First-principles data

Compound; Space group; System; Functional; Remark; Result
HfO2; Pca21; Lu on Hf's site, charge +1, spin 1, about C1 symmetry, nucleus: O with 3 Hf at 2.13 to 2.27 Å and 1 O at 2.35 Å, 4.41 Å from the atom with the most spin; r²SCAN on HSE06 geometries; "a lower, rearranged state exists; the electron may be partly the host's own; in a test radical the isotropic part was over 25% off the all-electron value"; "¹⁷O isotropic hyperfine coupling constant -36.4 MHz; ¹⁷O dipolar hyperfine coupling T (A∥ = a_iso + 2T) -37.6 MHz"
sapphire (Al₂O₃); -; rhodium interstitial defect, charge +1, spin 1, about S6 symmetry, nucleus: O with 4 Al at 1.88 to 2.09 Å and 1 Rh at 2.15 Å, 2.15 Å from the atom with the most spin, mean of 6 alike; DD-PBE0 on HSE06 geometries; -; "¹⁷O isotropic hyperfine coupling constant -33.8 MHz; ¹⁷O dipolar hyperfine coupling T (A∥ = a_iso + 2T) -7.54 MHz; ¹⁷O quadrupole coupling constant 1.75 MHz; local spin population from Voronoi analysis 0.079 electrons"